Calculated properties

1. Au4Si (I-42m), -1.5% uniaxial strain along [110]: HSE06 atomic volume 18.0 A^3/atom
2. trigonal BaMgPd$_{2}$Zn$_{2}$ (P$\bar{3}$m1): PET-OMat-S (machine-learned potential) atomic volume 22.1 A^3/atom